DFT results

Task: estimate the r2SCAN+rVV10 result for a single Ru adatom on bare InP(110).
Answer: adatom–P bond length (shortest) at the lowest-barrier diffusion transition state 2.27 Å, adatom height at the transition state of the easiest hop, relative to the clean surface's outermost atom -0.34 Å, atoms-in-molecules (AIM) charge at the saddle point of the minimum-barrier hop -0.02 e and abs(μ_spin) on the adatom (Hirshfeld, easiest-hop saddle) 1.53 μB